## amorphous indium zinc oxide with an atomic In:Zn ratio of 2:1, In atom (bonded to 6 O at 2.08 to 2.35 Å), no defects, quench #6
HSE06 on r2SCAN geometries results
remark: such values missed their lab check, which had only other elements; a learned potential made the glass
quadrupole coupling constant C_Q of ¹¹⁵In: -219 MHz